At the harmonic transition-state theory on RPBE//rev-vdW-DF2 level, the elementary step AlH2(CH2CHCH2)* + * → AlH(CH2CHCH2)* + H* on NiAl(100) with Al termination shows a log10 k_fwd (s⁻¹) at 200 °C of 8.5, a log10 k_fwd (s⁻¹) at 300 °C of 9.4, a log10 k_fwd (s⁻¹) at 400 °C of 10.0, a log10 of the backward rate constant in site⁻¹ s⁻¹ at 300 °C and unit coverages of 9.3 and a log10 of the reactive sticking coefficient at 300 °C of 0.0.